Computed values

compound	space group	experiment	method	ΔE_f [eV per atom]
SnCu₃	#139	SnCu3 (ε): formation enthalpy -31 kJ/mol (298 K)	vdW-DF-C09	0.06
CoZn₃	#139	-	HSE06	0.18